transition-state theory on HSE06-D3(BJ)//r2SCAN+rVV10 gives the reaction [C2H6N]* + Ru(EtCp)2 → EtCp* + [C2H6N]Ru(EtCp) (Ru(EtCp)2 = bis(ethylcyclopentadienyl)ruthenium) at a full inhibitor layer of (dimethylamino)trimethylsilane (bound by SiMe3(NMe2) → SiC3H9* + C2H6N*; 0.8 per nm²) on bare a-HfO2 (10 Pa gas pressure, 1.19 nm² cell) (remark: not checked against measurements; an unconfirmed saddle; one patch of a glass that a learned potential made; with estimated vibrations) an Arrhenius activation energy for reaction from the adsorbed state (250 °C) of 3.93 eV, a log10(k/s⁻¹) from the adsorbed state at 250 °C of -24.0 and a log10 of the reaction probability at 250 °C of -30.4.
transition-state theory on rev-vdW-DF2//r2SCAN+rVV10 predicts that the reaction [C4H11O3Si]* + Mo(CO)6 → [C4H11O3Si]Mo(CO)5* + CO at a full inhibitor layer of butyltrihydroxysilane (bound by Si(nBu)(OH)3 → SiC4H11O3* + ½ H2; 5.6 per nm²) on pristine TiN(100) (10 Pa gas pressure, 1.78 nm² cell) (remark: not checked against measurements; from a constrained structure, not a true saddle; with estimated vibrations) has an Arrhenius activation energy for reaction from the adsorbed state (250 °C) of 6.71 eV, a log10(k/s⁻¹) from the adsorbed state at 250 °C of -54.0 and a log10 of the reaction probability at 250 °C of -69.0.
transition-state theory on optB88-vdW//r2SCAN+rVV10 predicts that the reaction MoO2Cl2 → MoOCl2* + O* at a full inhibitor layer of aniline (bound by aniline → C6H6N* + ½ H2; 3.5 per nm²) on W(110), with half a layer of O in threefold hollows (2×1) (1.70 nm² cell, gas at 10 Pa) (remark: not checked against measurements; from a constrained structure, not a true saddle; the top may be a constrained point on the way into the layer; with estimated vibrations) has an Arrhenius activation energy for reaction from the adsorbed state (400 °C) of 0.97 eV, a log10(k/s⁻¹) from the adsorbed state at 400 °C of 4.5, a lg(k_rev/s⁻¹), T = 400 °C of 6.7 and a base-10 logarithm of the per-site forward rate in s⁻¹ at 400 °C, assuming no reverse reaction of -5.4.